Ag₄Cu₂Ba₃(100) surface (space group C2/m), top layer half a plane of Ba, then Ag by r2SCAN => outward relaxation of surface Ba atoms relative to the slab center -0.07 Å
Pd₃Ti₂(110) surface (space group Cmcm), top layer Pd, then Ti and Pd by r2SCAN => outward relaxation of surface Pd atoms relative to the slab center -0.11 Å
WHfSi(100) surface (space group Pnma), top layer Si, then W by r2SCAN => outward relaxation of surface Si atoms relative to the slab center -0.03 Å
bismuth manganese trioxide (BiMnO₃) (space group C2/c), (001) facet, top layer half a plane of Mn, then O by r2SCAN => outward relaxation of surface Mn atoms relative to the slab center -0.30 Å
barium fluorogermanate (BaGeF₆) (space group R-3m), (11-20) facet, top layer 2 F, then BaGeF₂ by r2SCAN => outward relaxation of surface F atoms relative to the slab center 0.01 Å
TiLaSbO₆(11-20) surface (space group P312), top layer 2 O, then O by r2SCAN => outward relaxation of surface O atoms relative to the slab center -0.11 Å
double perovskite RuHoSr₂O₆(10-1) surface, top layer O, then O and O by r2SCAN => outward relaxation of surface O atoms relative to the slab center -0.34 Å
CuBaSi₂P₃(001) surface (space group P2₁/m), top layer Ba, then 2 P by r2SCAN => outward relaxation of surface Ba atoms relative to the slab center -0.51 Å